Formula; Symmetry; System; Functional; Computed E_gap [eV]
KHg4Bi3; P4/mmm; -4.5% equibiaxial strain in (001); DFT (r2SCAN); 0.0